Simulation summary

crystal & case & functional & remark & trap level Et(0/-2) above EV of monoclinic HfO2 [eV] \\
\hline
an O vacancy with added 2 F near the interface of monoclinic HfO2(001) on amorphous SiO2 & 0.6 Å into the amorphous SiO2 from interface 1 & TASK & one site in one model; the same calculation in HSE06 missed its lab check & 4.91 \\